First-principles data

optB88-vdW//rev-vdW-DF2 gives CH3* on Rh(100) (A = 1.16 nm²) (remark: a forced packing, past saturation) an average E_ads at 11.2 adsorbates/nm², negative for exothermic adsorption of -1.59 eV.